Computed values

formula	symmetry	case	method	remark	result
wurtzite GaN	P63mc	Ca on Ga's site next to Zn on Ga's site, in its lowest form at each charge	r2SCAN	the pair may not be bound; not checked against measurements	lowest principal value of the elastic dipole (positive if it expands the crystal) (charge -2, Fermi level at the valence band top) 15.2 eV; middle principal value of the elastic dipole (positive if it expands the crystal) (charge -2, Fermi level at the valence band top) 15.3 eV; highest principal value of the elastic dipole (positive if it expands the crystal) (charge -2, Fermi level at the valence band top) 17.8 eV
Nb4N3	I4/mmm	La solute, rich limits set by the pure elements or spontaneous vacancies, ignoring other compounds	optB86b-vdW on r²SCAN geometries	the same calculation in r2SCAN missed its lab check	equilibrium activation energy of diffusion by Nb vacancies, from its most stable site (Nb-rich) 5.16 eV; equilibrium activation energy of diffusion by Nb vacancies, from its most stable site (N-rich) 3.15 eV
sinoite (Si2N2O)	-	point defect Fe_Si, net spin 5 μB at charge -1 and 4 μB at charge -2	DD-r²SCAN	such barriers missed their lab check, and real ones can be far lower	classical capture barrier from the configuration-coordinate curves (electron capture at charge -1) 0.89 eV; Marcus capture barrier (electron capture at charge -1) 0.75 eV
amorphous mixed oxide of indium, gallium and zinc in the atomic proportions 1:3:2	-	O atom (bonded to 2 Ga and 1 Zn at 1.85 to 2.04 Å), defect-free, quenched sample 6	LAK on r²SCAN geometries	such values missed their lab check; a learned potential made the glass	quadrupole coupling C_Q of ¹⁷O 5.31 MHz